Calculated properties

crystal & symmetry & functional & remark & ΔE_mix vs. P3m1 GeGaSbSe and P3m1 GeGaSbS [meV atom⁻¹] \\
\hline
trigonal Ga3 Ge3 S1 Sb3 Se2 & #157 & PBEsol+D3(BJ) & doubtful: it relaxed to a cell whose proportions differ from the given one's by over 8% & -0.966 \\